Computed values

1. iridium (Fm3̄m, No. 225), 1/2⟨110⟩ edge dislocation with an Cl interstitial, b = 1/2⟨110⟩, line direction ⟨112⟩, slip plane (111), defect spacing of 9.4 Å along the line: DFT (PBEsol) distance from Cl to its nearest atom (at the core) 2.31 Å, Löwdin charge of Cl (at the core) 0.08 e, distance of its best site from the core's centre 2.0 Å, excess Voronoi volume of its best site in the clean core 5.2 %